compound & space group & theory & result \\
\hline
Zr6IrBi2 & #189 & r²SCAN & quadrupole coupling size (Bi) 18.6 MHz; highest NQR line (Bi) 3.10 MHz \\
Mg2HfAu3 & P4/mmm & r²SCAN & quadrupole coupling size (Hf) 457 MHz; highest NQR line (Hf) 97.9 MHz \\
RbAu2Tl2 & C2/m & r²SCAN & quadrupole coupling size (Au) 279 MHz; highest NQR line (Au) 140 MHz \\
La$_2$Ni$_3$IrAs$_4$ & P$\bar{4}$m2, tetragonal & r²SCAN & quadrupole coupling size (Ir) 258 MHz; highest NQR line (Ir) 129 MHz \\
Sr$_4$MgAu & P2$_1$/m, monoclinic & r²SCAN & quadrupole coupling size (Au) 86.5 MHz; highest NQR line (Au) 48.9 MHz \\
Rb$_2$IrF$_6$ & P$\bar{3}$m1, trigonal & r²SCAN & quadrupole coupling size (Ir) 869 MHz; highest NQR line (Ir) 435 MHz \\
pyrochlore KOs$_2$O$_6$ & - & r²SCAN & quadrupole coupling size (Os) 153 MHz; highest NQR line (Os) 77.2 MHz \\
RbIrTe$_2$ & R$\bar{3}$m, rhombohedral & r²SCAN+rVV10 & quadrupole coupling size (Ir) 202 MHz; highest NQR line (Ir) 101 MHz \\
ZrIrP & Pnma & r²SCAN & quadrupole coupling size (Ir) 71.6 MHz; highest NQR line (Ir) 35.8 MHz \\
La$_2$NbPt$_3$Ge$_4$ & P$\bar{4}$m2, tetragonal & r²SCAN & quadrupole coupling size (Nb) 3.99 MHz; highest NQR line (Nb) 0.665 MHz \\
NaHgBrF2 & P21/m & r²SCAN+rVV10 & quadrupole coupling size (Hg) 239 MHz; highest NQR line (Hg) 126 MHz \\
Nb$_2$Mn$_3$Ru & C2, monoclinic & r²SCAN & quadrupole coupling size (Ru) 12.7 MHz; highest NQR line (Ru) 3.78 MHz \\
Mg$_2$Hf$_2$Ir$_3$ & R$\bar{3}$m, rhombohedral & r²SCAN & quadrupole coupling size (Hf) 1726 MHz; highest NQR line (Hf) 370 MHz \\
KAuO & I4/mmm & r²SCAN & quadrupole coupling size (Au) 561 MHz; highest NQR line (Au) 281 MHz \\
Mg4NiIr & P4/mmm & r²SCAN & quadrupole coupling size (Ir) 284 MHz; highest NQR line (Ir) 142 MHz \\
TiTa2Au & P4mm & r²SCAN & quadrupole coupling size (Au) 291 MHz; highest NQR line (Au) 146 MHz \\
PdAuTe$_4$ & C2/m, monoclinic & r²SCAN+rVV10 & quadrupole coupling size (Au) 178 MHz; highest NQR line (Au) 89.3 MHz \\
BaCoIrAs2 & I-4m2 & r²SCAN & quadrupole coupling size (Co) 3.49 MHz; highest NQR line (Co) 0.745 MHz; field gradient Vzz (Ir) 7.93 ×10²¹ V/m²; field gradient's asymmetry (Ir) 0.01; quadrupole coupling size (Ir) 156 MHz; highest NQR line (Ir) 78.2 MHz \\
NiIr$_4$ & I4/m, tetragonal & r²SCAN & quadrupole coupling size (Ir) 87.2 MHz; highest NQR line (Ir) 49.8 MHz \\
Ti3NiIr2ZnAl2 & Amm2 & r²SCAN & quadrupole coupling size (Ir) 352 MHz; highest NQR line (Ir) 177 MHz \\
BaAg$_3$Au & I4mm, tetragonal & r²SCAN & quadrupole coupling size (Au) 302 MHz; highest NQR line (Au) 151 MHz \\
MgIr$_2$Al$_3$ & Cmmm, orthorhombic & r²SCAN & quadrupole coupling size (Ir) 376 MHz; highest NQR line (Ir) 190 MHz \\
Rb$_3$Li$_2$HgF$_8$ & P$\bar{3}$m1, trigonal & r²SCAN & quadrupole coupling size (Hg) 45.0 MHz; highest NQR line (Hg) 22.5 MHz \\
K$_2$HgPo$_2$ & Ibam, orthorhombic & r²SCAN+rVV10 & quadrupole coupling size (Hg) 17.5 MHz; highest NQR line (Hg) 9.87 MHz \\